{"formula": "amorphous SiO2 surface with an OH density of 4.1 nm⁻²", "case": "tetrakis(dimethylamido)hafnium adsorbed on a full inhibitor layer of butyl(dimethylamino)dimethylsilane (bound by SiMe2(nBu)(NMe2) + H* → SiC6H15* + C2H7N; 2.1 per nm²), surface cell area 1.45 nm²", "xc": "transition-state theory on rev-vdW-DF2//r2SCAN+rVV10", "remark": "not checked against measurements; one patch of a glass that a learned potential made; the slab has a lower form; with estimated vibrations", "activation energy for molecular desorption from the Arrhenius equation at 250 °C [eV]": 0.68, "log10(k_des/s⁻¹) for molecular desorption at 150 °C": 11.0, "log10(k_des/s⁻¹) for molecular desorption at 250 °C": 12.5}